Calculated properties

We ran r²SCAN on In4Bi3SbO8 in R-3m and found that its density is 8.379 g/cm³, its mean distance to the nearest neighbour is 2.241 Å, its lattice constant a is 6.676 Å, its lattice constant c is 20.58 Å, its mean distance from Bi to its 2 nearest neighbours is 2.370 Å and its mean distance from Sb to its 2 nearest neighbours is 2.308 Å.

We ran HSE06 on Zn substituting for Cd (site 3 of 5) in MgCd5S4Te2 in Cm (1 in 15) and found that its substitution energy is -0.2 eV.

We ran LDA on Ca3Cu2O5 in Immm and found that its density of states within about 0.4 eV of the Fermi level is 0.185 states/eV per atom.

When a neutral carbon vacancy defect in Si4C in C2/m (30-site supercell) is calculated with GFN1-xTB (tight binding), the density of states within about 0.4 eV of the Fermi level is 0.177 states/eV per atom.

When MgCd2Hg2Te5 in Imm2 is calculated with HSE06, the formation energy is -0.6 eV per atom.

When Te substituting for S (site 5 of 6) in Cd3HgZn2S6 in P3m1 (1 in 18) is calculated with PBEsol, the substitution energy is 0.5 eV.

We ran MACE-MPA-0+D3(BJ) (machine-learned potential) on a (010)-oriented BaCuBiSe3 surface in P21/m (8.3 Å thick layer) and found that its surface energy is 0.6 J/m².

We ran r²SCAN on a neutral Se vacancy (site 7 of 7) in Zn8SSe7 in P3m1 (48-atom cell) and found that its mean outward shift of the defect site's first shell of neighbours is -0.315 Å and its largest shift of a host atom is 0.670 Å.

We ran r²SCAN+rVV10 on a (110)-oriented MgSc2Fe surface in P4/mmm (11.0 Å thick layer) (remark: doubtful: the cells may be in different spin or electronic states, so their differences needn't come from the stated change) and found that its surface energy is 1.8 J/m².

When Pu2BiSb in P4/mmm is calculated with BEEF-vdW, the density of states within about 0.4 eV of the Fermi level is 3.307 states/eV per atom, the spin polarisation near the Fermi level is 89.09 %, the largest spin moment on one atom is 5.184 μB and the energy of mixing from PuBi and PuSb in the Fm-3m structure is 7.716 meV/atom.

We ran PBEsol on Cs16SeCl11Br4 in C2/m and found that its largest spin moment on one atom is 0.842 μB.

We ran r²SCAN on PdZn3 in I4/mmm and found that its volume is 14 Å³ per atom.

When Hf6RuS in P-1 is calculated with r²SCAN, the density is 12.36 g/cm³, the mean distance to the nearest neighbour is 2.475 Å, the lattice constant a is 5.161 Å, the lattice constant b is 5.858 Å, the lattice constant c is 5.885 Å and the mean distance from Hf to its nearest neighbour is 2.472 Å.

We ran HSE06 on a (101)-oriented Ti4Pd surface in I4/mmm (9.1 Å thick layer) and found that its density of states within about 0.2 eV of the Fermi level is 0.794 states/eV per atom.

When a (001)-oriented RbNaCdO2 surface in C2/c (9.6 Å thick layer) is calculated with HSE12s, the ionization energy is 4.2 eV.

When the (010) surface of BaAgF6 in C2/m (7.7 Å film) is calculated with LDA, the density of states within about 0.2 eV of the Fermi level is 0.495 states/eV per atom.

We ran HISS on a (110)-oriented ordered Cd0.5Hg0.5S surface in I-42d (4.1 Å thick layer) and found that its ionization energy is 6.6 eV.

We ran PET-OMat-S (machine-learned potential) on a neutral Sc vacancy in Sc3PtGa5 in P-62m (27-atom cell, from the pure elements) and found that its formation energy is 2.8 eV.

When fluorine replacing carbon in HfNb2CN2 in I4mm (1 out of 5) is calculated with r²SCAN (remark: doubtful), the substitution energy is -1.3 eV.

We ran r²SCAN on Zn4S2SeTe in P3m1 and found that its lattice constant a is 3.987 Å and its lattice constant c is 26.18 Å.

We ran HSE06 on a (0001)-oriented Mg3Bi2 surface in R-3c (11.5 Å thick layer) and found that its theoretical smallest direct gap is 1.013 eV.

When Mn3Cr8Si5 in Pm-3m is calculated with PBEsol (remark: doubtful), the magnetic moment is 0.2 μB per atom.

When a (001)-oriented Cs2HgBr surface in Cmcm (10.3 Å thick layer) is calculated with r²SCAN+SOC, the density of states within about 0.2 eV of the Fermi level is 0.406 states/eV per atom.

When magnesium replacing cadmium in stannite-type Cu2CdGeTe4 (1 out of 4) is calculated with HSE06 (remark: doubtful), the theoretical widest gap near the Fermi level is 0.676 eV.